Q: What does TM give for NbPd2Al3 in P4/mmm, tetragonal?
A: The volume is 14.9 Å3/atom.